We ran LAK on r²SCAN geometries on a Ga atom (neighbours O at 1.81, 1.88 and 1.93 Å; H at 1.53 Å; nearest metal Zn at 2.77 Å; 1.53 Å from the defect) at an O vacancy holding two H (charge 0; as two H on metals; the missing O was bonded to 2 In and 1 Zn; nearest metals In at 2.0 Å, In at 2.1 Å, Zn at 2.2 Å, Ga at 2.9 Å and Zn at 3.3 Å) in non-crystalline InGaZnO₄ formed by cooling at 3 kelvin per picosecond (remark: such values missed their lab check; a learned potential made the glass) and found that its C_Q(⁷¹Ga) is -32.5 MHz and its EFG tensor asymmetry is 0.78.